Simulation summary

Compound; System; Functional; Remark; Result
amorphous InGaZnO4 (cooled at 3 K/ps); "Ga atom (bonded to 4 O; 3.13 Å from the defect) at an O vacancy with one H 3.6 Å away (charge -1; as H on metal; the missing O was bonded to 2 In and 1 Zn; the metals nearest to the vacant site are Zn at 1.4 Å, Ga at 1.5 Å, In at 2.4 Å, Zn at 2.9 Å and Zn at 3.5 Å)"; LAK on r2SCAN geometries; "such values missed their lab check; a learned potential made the glass; metals trap two of the electrons, and in HSE06 such forms are almost never as stable as charge +1"; NQCC C_Q for Ga-71 -12.6 MHz
amorphous In-Ga-Zn oxide (In:Ga:Zn = 3:1:1); "Ga atom (bonded to 6 O; to 5 O without the defect; 2.45 Å from the defect) at interstitial H (charge +1; as a hydroxyl; nearest metals Ga at 2.4 Å, In at 2.6 Å, In at 2.7 Å, Zn at 2.8 Å and In at 3.0 Å)"; r2SCAN; "such values missed their lab check; a learned potential made the glass"; "NQCC C_Q for Ga-71 -19.2 MHz; asymmetry η_Q of the quadrupole coupling tensor 0.33"
amorphous In-Ga oxide (In:Ga = 3:1); "Ga atom (bonded to 5 O; 3.13 Å from the defect) at an O vacancy holding one H (charge -1; as H on metal; the missing O was bonded to 3 In and 1 Ga; nearest metals In at 1.9 Å, In at 2.0 Å, Ga at 2.1 Å, In at 2.7 Å and Ga at 3.7 Å)"; HSE06 on r2SCAN geometries; "such values missed their lab check; a learned potential made the glass; it may ionize in a larger cell; metals trap two of the electrons, and in HSE06 such forms are almost never as stable as charge +1; the sign means little, as η is near 1"; NQCC C_Q for Ga-71 9.7 MHz
amorphous Ga-Zn oxide (Ga:Zn = 2:1); "Ga atom (bonded to 4 O; 3.85 Å from the defect) at an O vacancy (charge 0; the missing O was bonded to 2 Ga and 1 Zn; nearest metals Ga at 1.7 Å, Zn at 1.7 Å, Ga at 2.4 Å, Ga at 3.2 Å and Ga at 3.5 Å)"; r2SCAN; "such values missed their lab check; a learned potential made the glass"; "NQCC C_Q for Ga-71 -11.7 MHz; asymmetry η_Q of the quadrupole coupling tensor 0.44"
amorphous mixed oxide of indium, gallium and zinc in the atomic proportions 2:3:1; Ga atom (bonded to 4 O at 1.83 to 1.86 Å) (the highest in coupling of 3 such), no defects, quench #7; r2SCAN with semicore states; "such values missed their lab check; a learned potential made the glass; the sign means little, as η is near 1"; NQCC C_Q for Ga-71 -17.0 MHz
amorphous mixed oxide of indium, gallium and zinc in the atomic proportions 1:2:1; "Ga atom (bonded to 5 O; 3.33 Å from the defect) at an O vacancy holding two H (charge +2; as one H on metal and a hydroxyl; the missing O was bonded to 2 In, 1 Ga and 1 Zn; nearest metals Zn at 2.0 Å, In at 2.2 Å, In at 2.3 Å, Ga at 2.5 Å and In at 3.4 Å)"; r2SCAN; "such values missed their lab check; a learned potential made the glass"; "NQCC C_Q for Ga-71 13.0 MHz; asymmetry η_Q of the quadrupole coupling tensor 0.61"
amorphous In-Ga-Zn oxide (In:Ga:Zn = 1:1:4); Ga atom (bonded to 4 O at 1.83 to 1.88 Å) (the lower in coupling of 2 such), defect-free, quenched sample 5; r2SCAN with semicore states; "such values missed their lab check; a learned potential made the glass"; NQCC C_Q for Ga-71 13.2 MHz
Ga2O3 (amorphous); "Ga atom (bonded to 4 O; 3.90 Å from the defect) at an O vacancy (charge 0; the missing O was bonded to 3 Ga; nearest metals Ga at 1.6 Å, Ga at 1.7 Å, Ga at 1.8 Å, Ga at 3.2 Å and Ga at 3.4 Å)"; LAK on r2SCAN geometries; "such values missed their lab check; a learned potential made the glass"; NQCC C_Q for Ga-71 -19.4 MHz